- corundum-type In2O3 (space group R-3c, #167), Ce at the In position (Ce(In)), sublattice concentration 1/12: PBEsol lattice parameter a 5.568 Å, c lattice constant 14.64 Å, mean dopant–neighbour distance over the 6 closest atoms 2.307 Å, change in average atomic volume 2.493 %
- (100)-oriented tetragonal rutile VO2 surface, film thickness 6.9 Å: PBEsol (remark: doubtful) work function Φ 5.64 eV [expt.: VO2 (P21/c): work function = 4.81 eV]
- Li2PbGeS4 (space group I-42m): r²SCAN cell volume per atom 20.9 Å3/atom
- (010)-oriented CSi4 surface (space group C2/m, #12), film thickness 5.2 Å: r²SCAN work function Φ 4.66 eV
- GeSi3 (space group P3m1): HSE06 computed widest gap in the density of states around E_F 0.891 eV, computed energy separation between the highest filled and lowest empty states 0.891 eV
- (110)-oriented t-LaVO4 surface, film thickness 7.9 Å: LDA ionization energy 7.32 eV
- MgGeO3 (space group C2/m), (001) surface, 5.7 Å film: r²SCAN ionization energy 6.92 eV
- Tl3InGa2C3 (space group P-62m, #189): MACE-MPA-0 (machine-learned potential) (remark: doubtful: it relaxed to a cell whose proportions differ from the given one's by over 8%) lowest optical-branch frequency at the BZ center (negative for an imaginary mode) -105.3 cm⁻¹